Compound	Case	Functional	Remark	Result
amorphous SiO<sub>2</sub> with a surface OH density of 4.1 nm⁻²	etch step (*O)2SiF2 + H(g) → (*O)SiHF2 + *O• (H• breaking the Si-O back bond, from the Si side; once the site has reacted with 1 HF), initial bond lengths of one Si at the site: Si–F 1.57, 1.58 Å and Si–O 1.60, 1.61 Å, 1.61 Å bond cleaved, 1.45 nm² cell	rev-vdW-DF2//r²SCAN+rVV10	r2SCAN+rVV10 missed its lab check on barriers; a lower path may exist; one patch of a glass that a learned potential made; one site of one small amorphous model; semilocal DFT tends to lower or remove radicals' barriers; the saddle may be that of another motion; the surface is metastable, as it has a lower form	activation barrier (from the adsorbed state) 1.85 eV; transition-state energy (relative to the separated reactants) 1.74 eV; reverse barrier (from an intermediate) 0.15 eV; overall barrier (largest rise from any state to a later one) 1.85 eV
antiparallel bilayer of Bi2Te3 sliding from AbCaB CbAcB to AbCaB AcBaC stacking	atomic planes listed from the bottom, A/B/C for anions and a/b/c for cations	r²SCAN+rVV10	not checked against measurements	energy of a shear domain wall (Frenkel-Kontorova model) 0.849 eV/nm; energy of a tensile domain wall (Frenkel-Kontorova model) 1.398 eV/nm; width of a tensile domain wall (Frenkel-Kontorova model) 5.85 nm
amorphous In-Ga-Zn oxide (In:Ga:Zn = 1:3:6)	Zn atom (bonded to 5 O at 1.94 to 2.28 Å), defect-free, quenched sample 5	LAK on r²SCAN geometries	such values missed their lab check; a learned potential made the glass	quadrupole coupling C_Q of ⁶⁷Zn -20.5 MHz
amorphous oxide of Ga and Zn in the atomic ratio 2:1	Ga atom (bonded to 4 O at 1.82 to 1.90 Å) (the lower in coupling of 2 such), non-defective cell, melt-quench realization 4	r²SCAN with semicore states	such values missed their lab check; a learned potential made the glass	quadrupole coupling C_Q of ⁷¹Ga -18.0 MHz